Computed values

formula & system & theory & near-Fermi-level density of states (DOS, window half-width ≈ 0.2 eV) [states/eV per atom] \\
\hline
GaMgPd & slab cut parallel to the (10$\bar{1}$0) plane, film thickness ~8 Å, plane indexed on the ordered lattice, In replacing the outermost Ga atoms & r2SCAN & 0.418 \\